When monoclinic NbBr3Cl [Cc, #9] (treated as non-magnetic) is calculated with r2SCAN+D4, the mean atomic volume is 28.0 Å³ per atom. When orthorhombic Fe2CuS6 [Pmn21, #31] is calculated with PBE, the ΔEf is -0.35 eV atom⁻¹. We ran r2SCAN on orthorhombic CuSrBa3O5 [Cmcm, #63] and found that its mean atomic volume is 18.6 Å³ per atom. We ran HSE06 on orthorhombic KB2PO6 [Ama2, #40] and found that its theoretical Eg (direct) is 8.49 eV. When KGeCl3 [P213] is calculated with r2SCAN+rVV10, the ρ_calc is 2.30 g/cm3, the decomposition energy (negative if stable) is 45 meV atom⁻¹ and the cohesive energy Ec is 3.28 eV atom⁻¹. When monoclinic FeNiLa2O6 [P21/c, #14] is calculated with r2SCAN, the maximum magnetic moment on an individual atom is 3.28 Bohr magnetons, the μ0M is 0.00 T and the energetic preference for ferromagnetism over the lowest-lying alternative ordering is -13 meV per magnetic atom. When BiCdO2Br [Cmcm] is calculated with r2SCAN+rVV10, the ΔEf is -1.27 eV atom⁻¹. We ran r2SCAN+U+rVV10 on monoclinic Fe2K3Cl9 [C2, #5] and found that its theoretical Eg (direct) is 2.17 eV. We ran PBE on monoclinic Hf3Mn2O8 [C2/m, #12] and found that its ρ_calc is 7.17 g/cm3, its decomposition energy (negative if stable) is 142 meV atom⁻¹ and its cohesive energy Ec is 6.69 eV atom⁻¹. When monoclinic Bi2La5KSe6 [C2, #5] is calculated with r2SCAN, the mean atomic volume is 29.8 Å³ per atom. We ran r2SCAN on tetragonal Rh6SrAs4 [I4mm, #107] and found that its ρ_calc is 8.81 g/cm3, its decomposition energy (negative if stable) is 210 meV atom⁻¹, its cohesive energy Ec is 4.66 eV atom⁻¹ and its density of states at the Fermi level is 0.71 per eV per atom. When AgI [F-43m] is calculated with HSE06, the theoretical Eg (direct) is 2.51 eV and the ρ_calc is 5.36 g/cm3. As measured, it has a band gap of 2.82 eV (sphalerite, 300 K, direct) and a density of 5.67 g/cm³ (miersite, calculated from X-ray cell). We ran r2SCAN+rVV10 on rhombohedral GeO (germanium monoxide) [R3m, #160] and found that its mean atomic volume is 15.8 Å³ per atom. When monoclinic Sn2Sc3Rb3Se10 [C2/m, #12] is calculated with HSE06, the theoretical Eg (direct) is 1.25 eV. We ran HSE06 on TlPb2SbTe4 [R3m] and found that its theoretical band gap is 0.49 eV. When K3Cr4O8 [R-3m] is calculated with PBE, the mean atomic volume is 12.8 Å³ per atom.